Task: estimate the HISS result for Sr2NiCuAs2 (P-6m2, No. 187).
Answer: C33 105.9 GPa, C44 37.33 GPa, Poisson's ratio (Hill) 0.269, longitudinal sound velocity vl (polycrystalline) 4.581 km/s, speed of sound (shear waves, polycrystal) 2.576 km/s and Debye temperature ΘD from the average sound velocity 305.2 K

Task: estimate the DFT-PBEsol result for Ni8Al3C (P422, No. 89).
Answer: C33 168.5 GPa, C44 23.91 GPa, Poisson's ratio (Hill) 0.398, longitudinal sound velocity vl (polycrystalline) 5.400 km/s, speed of sound (shear waves, polycrystal) 2.221 km/s and Debye temperature ΘD from the average sound velocity 335.7 K

Q: What does hybrid DFT (HSE06) give for CaIr2Al3 (P4/mmm, No. 123)?
A: The C33 is 191.8 GPa, the C44 is 89.17 GPa, the Poisson's ratio (Hill) is 0.211, the longitudinal sound velocity vl (polycrystalline) is 5.417 km/s, the speed of sound (shear waves, polycrystal) is 3.277 km/s and the Debye temperature ΘD from the average sound velocity is 424.7 K.

Q: What does rVV10 give for HfPtSSe3 (P3m1, No. 156)?
A: The C33 is 36.75 GPa, the C44 is 12.48 GPa and the Poisson's ratio (Hill) is 0.251.

Task: estimate the DFT-PBEsol result for MnNiSi4 (P4/mmm, No. 123).
Answer: C33 376.4 GPa, C44 103.4 GPa, Poisson's ratio (Hill) 0.281, longitudinal sound velocity vl (polycrystalline) 7.692 km/s, speed of sound (shear waves, polycrystal) 4.245 km/s and Debye temperature ΘD from the average sound velocity 603.4 K

Q: What does DFT-PBEsol give for SrInGeH (P3m1, No. 156)?
A: The C33 is 53.44 GPa, the C44 is 34.78 GPa, the Poisson's ratio (Hill) is 0.205, the longitudinal sound velocity vl (polycrystalline) is 4.080 km/s, the speed of sound (shear waves, polycrystal) is 2.484 km/s and the Debye temperature ΘD from the average sound velocity is 296.3 K.

Task: estimate the N12 result for dipotassium monoxide (P42/mnm, No. 136).
Answer: C33 51.16 GPa, C44 11.15 GPa and Poisson's ratio (Hill) 0.348

Task: estimate the DFT-PBEsol result for BaSrZn2Si2 (P-3m1, No. 164).
Answer: C33 73.33 GPa, C44 35.33 GPa, Poisson's ratio (Hill) 0.215, longitudinal sound velocity vl (polycrystalline) 4.675 km/s, speed of sound (shear waves, polycrystal) 2.816 km/s and Debye temperature ΘD from the average sound velocity 319.5 K

Task: estimate the DFT (LDA) result for ordered Cs1.5Li1.5Bi (R-3m, No. 166).
Answer: C33 20.71 GPa, C44 6.99 GPa, Poisson's ratio (Hill) 0.341, longitudinal sound velocity vl (polycrystalline) 2.112 km/s, speed of sound (shear waves, polycrystal) 1.038 km/s and Debye temperature ΘD from the average sound velocity 103.7 K

Q: What does DFT-PBEsol give for LaPt5P (P4/mmm)?
A: The C33 is 284.9 GPa, the C44 is 24.49 GPa, the Poisson's ratio (Hill) is 0.398, the longitudinal sound velocity vl (polycrystalline) is 3.920 km/s, the speed of sound (shear waves, polycrystal) is 1.611 km/s and the Debye temperature ΘD from the average sound velocity is 211.7 K.

Task: estimate the DFT-PBEsol result for Ni2Sn3 (P63/mmc, No. 194).
Answer: C33 181.5 GPa, C44 62.37 GPa, Poisson's ratio (Hill) 0.300, longitudinal sound velocity vl (polycrystalline) 4.530 km/s, speed of sound (shear waves, polycrystal) 2.421 km/s and Debye temperature ΘD from the average sound velocity 304.8 K

Task: estimate the rev-vdW-DF2 result for RbNa2BN2 (I4/mmm, No. 139).
Answer: C33 66.95 GPa, C44 9.41 GPa, Poisson's ratio (Hill) 0.330, longitudinal sound velocity vl (polycrystalline) 4.776 km/s, speed of sound (shear waves, polycrystal) 2.408 km/s and Debye temperature ΘD from the average sound velocity 320.4 K

Task: estimate the rVV10 result for TiPtSSe3 (P3m1, No. 156).
Answer: C33 38.45 GPa, C44 14.72 GPa and Poisson's ratio (Hill) 0.267

Task: estimate the rVV10 result for NbWSe2Te2 (P3m1).
Answer: C33 53.76 GPa, C44 7.62 GPa and Poisson's ratio (Hill) 0.287

Q: What does DFT-PBEsol give for Hf4AlPC2 (P-6m2, No. 187)?
A: The C33 is 289.1 GPa, the C44 is 129.5 GPa, the Poisson's ratio (Hill) is 0.215, the longitudinal sound velocity vl (polycrystalline) is 5.405 km/s, the speed of sound (shear waves, polycrystal) is 3.257 km/s and the Debye temperature ΘD from the average sound velocity is 429.6 K.

Q: What does DFT-PBEsol give for CaCu4P2 (R-3m)?
A: The C33 is 148.8 GPa, the C44 is 36.21 GPa, the Poisson's ratio (Hill) is 0.346, the longitudinal sound velocity vl (polycrystalline) is 5.095 km/s, the speed of sound (shear waves, polycrystal) is 2.471 km/s and the Debye temperature ΘD from the average sound velocity is 340.3 K.

Task: estimate the DFT-PBEsol result for SrAgGa3 (I4mm, No. 107).
Answer: C33 102.0 GPa, C44 32.18 GPa, unscreened plasma energy averaged over polarisation directions 6.049 eV, free-carrier plasma energy in the ab plane 6.304 eV, Drude plasma frequency for light polarized along c 5.503 eV and orientationally averaged ρλ figure of merit 12.43 10⁻¹⁶ Ω m²

Task: estimate the DFT-PBEsol result for Hf4AlSnC2 (P-6m2, No. 187).
Answer: C33 266.0 GPa, C44 109.0 GPa, Poisson's ratio (Hill) 0.214, longitudinal sound velocity vl (polycrystalline) 5.090 km/s, speed of sound (shear waves, polycrystal) 3.071 km/s and Debye temperature ΘD from the average sound velocity 396.3 K

Q: What does DFT-PBEsol give for YPd2AlGa2 (P-3m1, No. 164)?
A: The C33 is 124.4 GPa, the C44 is 45.00 GPa, the unscreened plasma energy averaged over polarisation directions is 5.436 eV, the free-carrier plasma energy in the ab plane is 5.704 eV, the Drude plasma frequency for light polarized along c is 4.857 eV and the orientationally averaged ρλ figure of merit is 11.13 10⁻¹⁶ Ω m².

Q: What does DFT-PBEsol give for Pb3Ge11 (R3m, No. 160)?
A: The C33 is 101.2 GPa, the C44 is 25.73 GPa, the Poisson's ratio (Hill) is 0.274, the longitudinal sound velocity vl (polycrystalline) is 3.768 km/s, the speed of sound (shear waves, polycrystal) is 2.103 km/s and the Debye temperature ΘD from the average sound velocity is 233.9 K.

Task: estimate the HSEsol result for LiSr2AgO4 (P4/mmm).
Answer: C33 178.4 GPa, C44 41.60 GPa, Poisson's ratio (Hill) 0.274, longitudinal sound velocity vl (polycrystalline) 5.625 km/s, speed of sound (shear waves, polycrystal) 3.140 km/s and Debye temperature ΘD from the average sound velocity 438.5 K

Q: What does DFT (LDA) give for KCdCl2Br (P4/mmm, No. 123)?
A: The C33 is 67.78 GPa, the C44 is 8.94 GPa, the Poisson's ratio (Hill) is 0.327, the longitudinal sound velocity vl (polycrystalline) is 3.968 km/s, the speed of sound (shear waves, polycrystal) is 2.011 km/s and the Debye temperature ΘD from the average sound velocity is 220.7 K.

Task: estimate the DFT-PBEsol result for Zn2TiPbO6 (R3, No. 146).
Answer: C33 229.6 GPa, C44 54.99 GPa, Poisson's ratio (Hill) 0.338, longitudinal sound velocity vl (polycrystalline) 5.917 km/s, speed of sound (shear waves, polycrystal) 2.928 km/s and Debye temperature ΘD from the average sound velocity 437.4 K

Q: What does optB86b-vdW give for HfPS (P4/nmm, No. 129)?
A: The C33 is 206.0 GPa, the C44 is 69.78 GPa, the Poisson's ratio (Hill) is 0.309, the longitudinal sound velocity vl (polycrystalline) is 5.058 km/s, the speed of sound (shear waves, polycrystal) is 2.658 km/s and the Debye temperature ΘD from the average sound velocity is 347.9 K.

Q: What does rVV10 give for MgAg2SnS4 (P-42m)?
A: The C33 is 68.69 GPa, the C44 is 18.69 GPa, the Poisson's ratio (Hill) is 0.383, the longitudinal sound velocity vl (polycrystalline) is 4.195 km/s, the speed of sound (shear waves, polycrystal) is 1.829 km/s and the Debye temperature ΘD from the average sound velocity is 211.6 K.

Task: estimate the DFT-PBEsol result for CuTa2Sb3 (P-4m2).
Answer: C33 266.2 GPa, C44 87.14 GPa, Poisson's ratio (Hill) 0.256, longitudinal sound velocity vl (polycrystalline) 4.702 km/s, speed of sound (shear waves, polycrystal) 2.692 km/s and Debye temperature ΘD from the average sound velocity 332.2 K

Q: What does DFT-PBEsol give for Hf4ZnAlC2 (P-6m2, No. 187)?
A: The C33 is 240.8 GPa, the C44 is 60.09 GPa, the Poisson's ratio (Hill) is 0.253, the longitudinal sound velocity vl (polycrystalline) is 4.799 km/s, the speed of sound (shear waves, polycrystal) is 2.761 km/s and the Debye temperature ΘD from the average sound velocity is 361.4 K.

Task: estimate the DFT (r2SCAN) result for La4Pd2Zn2BC (I4/mmm, No. 139).
Answer: C33 187.9 GPa, C44 17.17 GPa, Poisson's ratio (Hill) 0.334, longitudinal sound velocity vl (polycrystalline) 4.098 km/s, speed of sound (shear waves, polycrystal) 2.047 km/s and Debye temperature ΘD from the average sound velocity 239.2 K

Q: What does DFT-PBEsol give for Ba2TaSnO6 (P4/mmm)?
A: The C33 is 200.8 GPa, the C44 is 66.12 GPa, the Poisson's ratio (Hill) is 0.247, the longitudinal sound velocity vl (polycrystalline) is 5.527 km/s, the speed of sound (shear waves, polycrystal) is 3.204 km/s and the Debye temperature ΘD from the average sound velocity is 435.5 K.

Task: estimate the SG4 result for Cs3RbNa2As2 (P3m1, No. 156).
Answer: C33 9.85 GPa, C44 9.60 GPa, Poisson's ratio (Hill) 0.236, longitudinal sound velocity vl (polycrystalline) 2.385 km/s, speed of sound (shear waves, polycrystal) 1.402 km/s and Debye temperature ΘD from the average sound velocity 137.2 K

Q: What does hybrid DFT (HSE06) give for Hf2AlC MAX phase (P63/mmc)?
A: The C33 is 275.8 GPa, the C44 is 112.1 GPa, the Poisson's ratio (Hill) is 0.179, the longitudinal sound velocity vl (polycrystalline) is 5.516 km/s, the speed of sound (shear waves, polycrystal) is 3.448 km/s and the Debye temperature ΘD from the average sound velocity is 443.2 K.

Task: estimate the DFT-PBEsol result for SrGaB2O6 (R-3, No. 148).
Answer: C33 111.2 GPa, C44 35.75 GPa, Poisson's ratio (Hill) 0.330, longitudinal sound velocity vl (polycrystalline) 6.341 km/s, speed of sound (shear waves, polycrystal) 3.192 km/s and Debye temperature ΘD from the average sound velocity 475.3 K